DFT results

Ga3AlNAs3 (space group Cm) / AM05 / formation enthalpy: -0.3 eV atom⁻¹
NbSTe (space group P6̄m2) / LDA (remark: doubtful: it includes the strain energy of another functional's geometry) / formation enthalpy: -0.8 eV atom⁻¹
Fe₂SeS (space group Pmc2₁) / WC (remark: doubtful: it includes the strain energy of another functional's geometry) / formation enthalpy: -0.3 eV atom⁻¹
In₄Te₂SeS (space group P3m1) / PBE+D3(BJ) / formation enthalpy: -0.4 eV atom⁻¹
GeSb2S4 (space group I-4m2) / rev-vdW-DF2 (remark: doubtful: it includes the strain energy of another functional's geometry) / formation enthalpy: -0.3 eV atom⁻¹
ZrTi2N3 (space group P-3m1) / MACE-MPA-0 (machine-learned potential) / formation enthalpy: -1.7 eV atom⁻¹
β′-TiNi₂Al / PET-OMat-S (machine-learned potential) / formation enthalpy: -0.6 eV atom⁻¹
ScAu₂FeO₄ (space group P3̄m1) / r2SCAN (remark: not the ground state; doubtful: it includes the strain energy of another functional's geometry) / formation enthalpy: -1.7 eV atom⁻¹
NaLiBi₂O₆ (space group R32) / SevenNet-0+D3(BJ) (machine-learned potential) / formation enthalpy: -1.2 eV atom⁻¹
BaSrZr₂Te₆ (space group P6̄m2) / PBE / formation enthalpy: -1.1 eV atom⁻¹
Pb₂Pd₃As (space group R3̄m) / PET-MAD-S 1.6 (machine-learned potential) / formation enthalpy: -0.3 eV atom⁻¹
Pd₂AuNiGe₂ (space group P6̄m2) / optB86b-vdW (remark: doubtful: it includes the strain energy of another functional's geometry) / formation enthalpy: -0.1 eV atom⁻¹
HgZrTa₂O₈ (space group Cm) / PBEsol (remark: doubtful: it includes the strain energy of another functional's geometry) / formation enthalpy: -2.5 eV atom⁻¹
NaAgIBr (space group R3m) / PET-MAD-S 1.6 (machine-learned potential) / formation enthalpy: -1.1 eV atom⁻¹
Na₂Cu₂MoO₆ (space group C2) / PBEsol / formation enthalpy: -1.4 eV atom⁻¹
YGaO₃ (space group C2/m) / MACE-MPA-0 (machine-learned potential) / formation enthalpy: -2.7 eV atom⁻¹
TaSbO₅ (space group Cmcm) / PBE / formation enthalpy: -1.9 eV atom⁻¹
CoNiSi₄ (space group P4/nmm) / MACE-MPA-0 (machine-learned potential) / formation enthalpy: -0.4 eV atom⁻¹
Hf₂CoNi₂Si₄ (space group Imm2) / revPBE (remark: doubtful: it includes the strain energy of another functional's geometry) / formation enthalpy: -0.3 eV atom⁻¹
dinickel germanide (space group P6₃/mmc) / PBEsol / formation enthalpy: -0.3 eV atom⁻¹; vs lab value: Ni2Ge (Pnma): formation enthalpy -26.3 kcal/mol (298 K)
Ga₅P₃As₂ (space group R3m) / PBEsol / formation enthalpy: -0.4 eV atom⁻¹
HfZrSnSe6 (space group P3m1) / LAK (remark: doubtful: it includes the strain energy of another functional's geometry) / formation enthalpy: -1.1 eV atom⁻¹
SrAl2B2S7 (space group R32) / r2SCAN / formation enthalpy: -1.1 eV atom⁻¹
nickel monosilicide (space group F4̄3m) / PBEsol (remark: doubtful: it includes the strain energy of another functional's geometry) / formation enthalpy: 0.3 eV atom⁻¹; vs lab value: NiSi (Pnma): formation enthalpy -21.41 kcal/mol (298 K)
Mo₃O (space group P3̄1c) / PBE (remark: doubtful: it includes the strain energy of another functional's geometry) / formation enthalpy: -0.3 eV atom⁻¹
GeZrO₃ (space group Pm3̄m) / PBE / formation enthalpy: -2.1 eV atom⁻¹
Sn3Ge4Si3 (space group Cm) / PBEsol / formation enthalpy: 0.1 eV atom⁻¹
KLaZr₂O₆ (space group Fm3̄m) / vdW-DF-C09 (remark: doubtful: it includes the strain energy of another functional's geometry) / formation enthalpy: -3.4 eV atom⁻¹
CaLa₂Co₂ (space group C2/c) / PBE / formation enthalpy: 0.0 eV atom⁻¹
TaNbC₂ (space group P3̄m1) / PW91 (remark: doubtful: it includes the strain energy of another functional's geometry) / formation enthalpy: -0.6 eV atom⁻¹
Na₂TlFeF₆ (space group P2₁/c) / PBE+U / formation enthalpy: -2.7 eV atom⁻¹
In₃PAsSb (space group Imm2) / MACE-MPA-0 (machine-learned potential) / formation enthalpy: -0.2 eV atom⁻¹